Calculated properties

crystal	symmetry	theory	average of the 2 shortest interatomic distances from the As site [Å]
AlB2N2As	Cm, no. 8	rVV10	2.028